Computed values

Formula, Case, Theory, Result
aqueous [NbO(O2)2(H2O)2]⁻, "roughly pentagonal bipyramidal, singlet, ligand bound by 4 O; ligand, in any protonation state: peroxide", ωB97M-V/SMD//B3LYP-D4 with no outer waters, intrinsic atomic orbital charge on Nb 1.68 e; mean intrinsic atomic orbital charge per O2 ligand -1.09 e; mean intrinsic atomic orbital charge per water ligand 0.14 e; intrinsic atomic orbital charge on the oxo ligand -0.79 e; intrinsic atomic orbital charge on the most positive H 0.447 e
[NbF₇]²⁻ in aqueous solution, "capped trigonal prismatic, singlet", ωB97M-V/SMD//B3LYP-D4 with no outer waters, intrinsic atomic orbital charge on Nb 2.18 e; mean intrinsic atomic orbital charge per F ligand -0.60 e
[NbO(O₂)(OH)₃(H₂O)]²⁻ in aqueous solution, "distorted pentagonal bipyramidal, singlet, ligand bound by 2 O; ligand, in any protonation state: peroxide", ωB97M-V/SMD//B3LYP-D4 with no outer waters, intrinsic atomic orbital charge on Nb 1.71 e; intrinsic atomic orbital charge on the O2 ligand -1.12 e; mean intrinsic atomic orbital charge per hydroxide ligand -0.60 e; intrinsic atomic orbital charge on the oxo ligand -0.85 e; intrinsic atomic orbital charge on the water ligand 0.07 e; intrinsic atomic orbital charge on the most positive H 0.417 e
monoanion [NbO(OH)₄(H₂O)]⁻ in water solution, "geometry: distorted octahedral, multiplicity: 1", ωB97M-V/SMD//B3LYP-D4 with no outer waters, intrinsic atomic orbital charge on Nb 1.81 e; mean intrinsic atomic orbital charge per hydroxide ligand -0.53 e; intrinsic atomic orbital charge on the oxo ligand -0.79 e; intrinsic atomic orbital charge on the water ligand 0.08 e; intrinsic atomic orbital charge on the most positive H 0.420 e
[NbOF(OH)₄]²⁻ in aqueous solution, "singlet state, octahedral geometry", ωB97M-V/SMD//B3LYP-D4 with no outer waters, intrinsic atomic orbital charge on Nb 1.81 e; intrinsic atomic orbital charge on the F ligand -0.74 e; mean intrinsic atomic orbital charge per hydroxide ligand -0.56 e; intrinsic atomic orbital charge on the oxo ligand -0.82 e; intrinsic atomic orbital charge on the most positive H 0.382 e
[NbOF₂(OH)₃]²⁻ in aqueous solution, "singlet state, octahedral geometry", ωB97M-V/SMD//B3LYP-D4 with no outer waters, intrinsic atomic orbital charge on Nb 1.85 e; mean intrinsic atomic orbital charge per F ligand -0.70 e; intrinsic atomic orbital charge on the oxo ligand -0.81 e; mean intrinsic atomic orbital charge per hydroxide ligand -0.55 e; intrinsic atomic orbital charge on the most positive H 0.381 e